Simulation summary

Formula & System & Functional & Remark & Δns in the atomic sphere relative to the same atom without the defect \\
\hline
amorphous InGaZnO4 (cooled at 3 K/ps) & In atom (with a share of the trapped electrons; neighbours O at 2.16, 2.26 and 2.43 Å; nearest metal Zn at 2.92 Å; 3.52 Å from the defect) at interstitial H (charge -1; as a hydroxyl; nearest metals Ga at 2.4 Å, In at 2.7 Å, Ga at 2.7 Å, In at 2.9 Å and Ga at 3.2 Å) & r2SCAN & a learned potential made the glass; it may ionize in a larger cell; metals trap two of the electrons, and in HSE06 such forms are almost never as stable as charge +1 & 0.30 \\